Simulation summary

* monoclinic ZrO2, nearest-neighbor Si_Zr–Sr_Zr pair, charge -1, spin 1/2, about C1 symmetry, nucleus: Zr with 7 O at 2.08 to 2.27 Å, 2.27 Å from the atom with the most spin: hybrid DFT (HSE06) (remark: this charge is never the stable one; the isotropic part is numerically unsure by about 3 MHz; the isotropic part lacks core polarization) isotropic ⁹¹Zr HFCC 10.7 MHz